Computed values

| formula | space group | case | functional | remark | calculated maximum gap around the Fermi energy [eV] | calculated energy gap between occupied and unoccupied states [eV] | lab value |
|---|---|---|---|---|---|---|---|
| stannite Cu2ZnGeS4 | I-42m | Re substituting for Zn, 1 in 5 | r²SCAN | doubtful: the moment doesn't fit the electron count, so bands are partly filled on this k-mesh | 0.527 | 0.000 | undoped Cu2ZnGeS4 (stannite, I-42m): band gap = 2.25 eV (300 K, direct) |
| monoclinic Rb5H3Cl2 | C2/m, No. 12 | neutral Rb-site vacancy (12-fold site), 30-atom supercell | rev-vdW-DF2 | - | 3.132 | 0.000 | - |